zirconium nickel copper silicide (ZrNiCuSi2) in I-4m2, #119 by HSE → computed Eg 0.0 eV
magnesium scandium oxide (Mg2Sc6O) in Fm-3m, #225, -3% (110) biaxial strain by HSE → computed Eg 0.0 eV
Co2Ni2Cu3 in Imm2, at 4 GPa by HISS → computed Eg 0.0 eV
intermetallic Fe4ZnGa3 in R-3m, #166 by PBEsol+DMFT → computed Eg 0.0 eV